First-principles data

Calculations on a 2D slab of Ga₃SbSe₆ with LDA (remark: doubtful) yield an E_vac − EF of 4.40 eV.
Calculations on W₆AlSiC₄ [P6̄m2, #187] with r²SCAN yield a V/N of 12.2 Å³/atom.
With LDA, we obtain for Al₆S₇ [P2₁/m, #11] (with the lattice vectors of Al₆Se₇) a calculated Eg^dir of 0.626 eV.
Calculations on Co₃Au₃InSn [Pmm2, #25] with GGA-PBEsol yield a density of states N(E) averaged over approximately EF ± 0.2 eV of 0.814 states/eV per atom, a spin polarization ratio near the Fermi energy of -53.24 % and a largest atomic spin magnetic moment of 1.871 μ_B.